First-principles data

When Ir5SrGe3 (Pnma, orthorhombic) is calculated with DFT (r2SCAN), the ρ is 14.16 g cm⁻³, the formation energy ΔEcp relative to the most competing phases is 78 meV atom⁻¹, the cohesive energy is 5.85 eV atom⁻¹ and the total density of states (TDOS) at EF is 0.37 per eV per atom.
When NiV3Sb5 (P1, triclinic) is calculated with r2SCAN+rVV10, the computed electronic band gap is 0.00 eV.